First-principles data

Formula, Symmetry, Theory, Result
Si6 Sr1 Y2, No. 191, r²SCAN, "electrons per atom (filled shells, Y 4d) 2.2; band centre from the Fermi level (filled shells, Y 4d) -2.75 eV; electrons per atom (filled shells, Si 3p) 3.0; band centre from the Fermi level (filled shells, Si 3p) -4.19 eV"
tetragonal PbTiO3, P4mm, r2SCAN shifted to the HSE06 gap, onset of direct absorption at 1 per μm 4.03 eV; calculated onset above band gap 0.97 eV; onset of direct absorption at 10 per μm 4.42 eV; direct absorption at 589 nm 0.00 per μm; efficiency of an ideal solar cell 0.5 μm thick by direct absorption 0.0 %